DFT results

Calculations on ZrO2 (P42/nmc) (-4.5% biaxial strain in the (100) plane, other dimensions held) with PBE yield a lowest q = 0 optical phonon frequency ν_opt (minus sign if imaginary) of 146.7 1/cm, a direction-averaged optical dielectric constant of 5.602 and a long-wavelength index of refraction (isotropic average) of 2.367. Experimentally, ZrO2 (tetragonal, P42/nmc) has a refractive index of 2.05 (film, visible region, approximate). Experimentally, unstrained ZrO2 (tetragonal, P42/nmc) has an electronic permittivity of 4.9 (average over directions).
Calculations on hafnium zirconium molybdenum silicide (HfZrMo2Si2) (Pmc2_1, no. 26) (+0.8% biaxial strain in the (001) plane) with PBEsol yield a density of states N(E) averaged over approximately E_F ± 0.4 eV of 0.470 states/eV per atom, a ΔE vs. the undeformed cell of 2.053 meV per atom and an average in-plane normal stress (+ tensile, − compressive) of 2.619 GPa.
With optB88-vdW, we obtain for strontium titanium tin oxide (Sr2TiSnO6) (I4/m, no. 87) (-1.5% biaxial strain in the (100) plane) a calculated min. direct gap of 2.898 eV.
Calculations on In5AlP4As2 (P3m1, no. 156) with GFN1-xTB (tight binding) yield a G_VRH of 21.82 GPa, a Hill-averaged Young's modulus of 58.77 GPa, a second-order elastic constant C11 of 94.76 GPa, a second-order elastic constant C12 of 50.81 GPa, a second-order elastic constant C13 of 41.26 GPa and a second-order elastic constant C33 of 119.3 GPa.
With LDA, we obtain for TiTaRu2 intermetallic (P4/mmm, no. 123) (remark: doubtful: it includes the strain energy of another functional's geometry) an enthalpy of formation of -0.54 eV/atom.
With PBEsol, we obtain for titanium vanadium oxide (Ti5VO10) (Amm2, no. 38) a volume per atom of 11.3 Å^3/atom.
With PET-OMat-S (machine-learned potential), we obtain for ordered In0.4Ga0.6Sb (R3m, no. 160) (remark: without LO-TO splitting) an ω_max(Γ) of 203 1/cm.
With PBEsol, we obtain for TaSb2BiO10 (Amm2, no. 38) (on the lattice of TaSb2VO10) a calculated min. direct gap of 1.304 eV.